First-principles data

(2×1) O adlayer at half-monolayer coverage in the threefold hollows of W(110), against amorphous HfO2 with an OH density of 6.7 nm⁻², initial uptake of MoO2Cl2 with no inhibitor, precursor at 10 Pa by transition-state theory on optB88-vdW//r²SCAN+rVV10 (no better than guessing on published processes) (remark: r2SCAN+rVV10 missed its lab check on sticking probabilities; first steps on ideal surfaces, not a film's selectivity; one patch of a glass that a learned potential made; this approach missed its lab check on selectivity) -> log10 of the uptake rate on W covered with O relative to that on HfO2, 250 °C 0.0